- FrCuO₂ in No. 63: hybrid DFT (HSE06) (remark: doubtful) average electron effective mass 1.40 m_0
- cobalt phosphosulfide in No. 14, (100) slab, film 10.7 angstroms in thickness: HISS ionization energy 5.83 eV
- Ca4GeS5, (100) film, about 9 Å thick (on the ordered crystal's own axes): TM electron affinity 2.04 eV
- Pt₅Pd in No. 123, (110) slab, film 7.8 angstroms in thickness: EAM (force field) surface energy 2.13 J/m²
- CaYNi2As2 in P-3m1, La substituting for Ca, 1 in 4: DFT (r2SCAN) cell length a 4.035 angstrom, lattice parameter c 8.021 angstrom, average nearest-neighbor distance at the 12-coordinate dopant site 3.139 angstrom, change in cell volume per atom 0.819 %
- TlSe-type thallium indium ditelluride: hybrid DFT (HSE06) calculated direct gap E_g,dir 0.865 eV
- H3CuZnO3Cl in P21/m, neutral H interstitial, 36-atom cell, from the pure elements: SevenNet-l3i5 (machine-learned potential) E_f -0.19 eV
- Sr2Zn3O5, (010) film, about 8 Å thick (on the ordered crystal's own axes): hybrid DFT (HSE06) calculated direct gap E_g,dir 3.141 eV